Simulation summary

near-interfacial V_O in model 2 of an amorphous SiO2/InGaZnO4 bilayer, both layers amorphous (layer: amorphous SiO2, distance from interface 2: 0.5 Å, bonded atoms: 1 Si + 2 Zn) was studied in hybrid DFT (HSE06) (remark: one site in one model; a metastable level; includes a wider rearrangement of the stack; this method missed its lab check; includes rebonding), where its vertical charge transition level above the VBM of amorphous InGaZnO4 (charge 0 → +1) equals 0.49 eV, its E_relax after vertical transition (0 → +1) equals 1.60 eV and its mass-weighted atomic displacement on charge capture or emission, ΔQ (+1/0) equals 21.7 amu^½ Å.